First-principles data

Calculations on Si<sub>39</sub>BC<sub>39</sub>As (#1) with r2SCAN meta-GGA yield a r2SCAN electronic dielectric constant of 6.75.
Calculations on (N<sub>2</sub>O)(CF<sub>4</sub>)<sub>2</sub>(PF<sub>5</sub>)<sub>5</sub> (#160) with r2SCAN meta-GGA yield a r2SCAN electronic dielectric constant of 1.78.